With r²SCAN-D4//ωB97X-D3(BJ), we obtain for the gas-phase dissociative ionization e⁻ + TeH(NCO) → Te(NCO) + H⁺ + 2 e⁻ (remark: not checked against measurements) a thermochemical threshold energy at 0 K of 16.13 eV.